We ran r2SCAN+rVV10 on CaBiO2I [I4mm] and found that its volume is 21.0 Å³/atom.
When VWNi₂B₂ [P2₁/m] is calculated with DFT (PBE), the volume is 10.0 Å³/atom.